DFT results

compound & space group & functional & remark & volume [Å3/atom] \\
\hline
Pt₃Ni₂Al₃ & P4mm, tetragonal & EAM (force field) & doubtful: it relaxed to a cell whose proportions differ from the given one's by over 8% & 14.2 \\